At the HSE06 ΔSCF on r2SCAN+rVV10 geometries level, a surface Al atom (bonded to 3 N, and to C of the adsorbate; level with the adsorbate-free surface's top heavy atom) beside reacted AlEt3 (split into C4H10Al (on Al and N) and C2H5 (on Al)) on clean (10-10) surface of AlN (adsorbate coverage of 1.08 per nm²) (remark: its lab check passed, but had no case like this; its calibration, in a metal, may not carry over; other products may be lower) shows a core-level Al 2p3/2 binding energy (from the vacuum level of the adsorbate-free surface, calibrated to one measured line) of 78.32 eV.
At the RPBE on r2SCAN geometries level, W in solid solution in molybdenum phosphide (P-6m2, #187) (chemical potentials bounded by the elemental phases or spontaneous vacancy formation, competing compounds not considered) (remark: the same calculation in r2SCAN missed its lab check; this route is in doubt) shows an equilibrium activation energy of diffusion by Mo vacancies, from its most stable site (Mo-rich) of 6.17 eV and an equilibrium activation energy of diffusion by Mo vacancies, from its most stable site (P-rich) of 4.91 eV.
According to rev-vdW-DF2, the band of the bend of OH bonded to Ta (mixed with the antisymmetric Ta-O stretch of OH bonded to Ta; the 3rd highest in wavenumber of 3 such; one mode per cell) at the reacting site before the step Ta-O-H* + HfCl4 → Ta-O-HfCl3* + HCl (earlier: TaCl5 binds at O-H and loses Cl as HCl, then H2O replaces the grafted group's Cl with OH, releasing HCl (four times)) on hydroxylated α-cristobalite SiO2(101) (single silanols, 4.9 OH/nm²) (computational cell 1.6 nm² in area) (remark: such values missed their lab check in r2SCAN+rVV10) has a harmonic wavenumber of 530 cm-1.
At the r2SCAN with semicore states level, an O atom (bonded to 2 In and 2 Zn at 2.00 to 2.35 Å) in amorphous oxide with a metal composition of In:Ga:Zn = 5:1:6 (quenched structure 5, no defects) (remark: such values missed their lab check; a learned potential made the glass) shows a quadrupole coupling C_Q of ¹⁷O of 3.73 MHz.
According to DD-PBE0 on r2SCAN geometries, an extra Sr atom in amorphous SiBCN with 8% H (Fermi level at mid-gap) (remark: not checked against measurements; the glass is a bond-switching model; no lower charge was tried; the guest binds to a flaw of the glass in some cells) has a most stable charge state of 0.00 e.
At the r2SCAN+rVV10 level, Ge(110) with every top Ge atom bearing a single H (periodic surface cell, 1.36 nm² in area) shows a highest occupied level of the slab's upper half (relative to vacuum) of -4.43 eV and a lowest unoccupied level of the slab's upper half (relative to vacuum) of -3.41 eV.
According to r2SCAN molecular dynamics, one impact of a neutral 25 eV Kr atom on uncovered W(110) substrate (normally incident on a substrate at 0 K, aimed 0.1 Å off the outermost tungsten atom, along a line 0.10 Å from top-layer tungsten and 1.48 Å from tungsten 2.1 Å beneath the top, depths from the outermost substrate atom, negative on the vacuum side) (remark: one trajectory, not a mean) has a gain in potential energy (at 1.3 fs) of -0.04 eV, a gain in potential energy (at 9.8 fs) of -0.05 eV, a gain in potential energy (at 18.4 fs) of 0.04 eV, a gain in potential energy (at 27 fs) of 0.85 eV, a gain in potential energy (at 36.2 fs) of 9.51 eV and a gain in potential energy (at 42.6 fs) of 18.61 eV.
According to r2SCAN + one-dimensional multiphonon theory with HSE06 coupling, a complex of a silicon antisite on the carbon site and an interstitial oxygen atom in 4H-silicon carbide (k configuration on the C sublattice, M(q = +1) = 1 μ_B, M(q = 0) = 0 μ_B) (remark: one charge is never the lowest (negative U); the carrier changes its orbital on the way; from an extrapolated curve; near or past the s-wave limit, so it only shows fast capture; depends on where the coupling is taken; such values missed their lab check badly, and real capture can be far faster) has a direct multiphonon capture cross-section at 300 K (hole capture at charge 0) of 3e-14 cm².